With optB88-vdW, we obtain for a (10-11) slab of Li3Al2 (R-3m) (11.1 Å film) an electronic density of states near the Fermi level (within about 0.2 eV) of 0.310 states/eV per atom.
With rVV10, we obtain for a sheet of Fe2SSe (P21/m) (2 layers) (remark: doubtful) an electronic density of states near the Fermi level (within about 0.2 eV) of 0.613 states/eV per atom.